{"formula": "fluorinated monoclinic HfO2(001), with 7.6 bridging F per nm²", "case": "recoil ejection of Hf from the surface, kick along the outward normal to the Hf atom, which has 4 Hf-O and 2 Hf-F bonds to the surface and lies 1.13 Å below the highest atom, 1.06 nm² cell at 0 K, one trajectory after a recoil of 17.35 eV", "xc": "r2SCAN molecular dynamics", "remark": "may be off, as the trajectory didn't conserve energy well", "maximum force opposing ejection of the Hf atom [eV/Å]": 6.60, "Hf rise at F_max [Å]": 2.46, "angle of departure from the surface normal as the recoiling HfF2O comes clear [deg]": 35, "surface-parallel component of the HfF2O translational energy at escape [eV]": 0.58, "rovibrational kinetic energy of HfF2O as it clears the surface [eV]": 1.00, "kinetic energy in the slab upon escape of the HfF2O species [eV]": 2.05}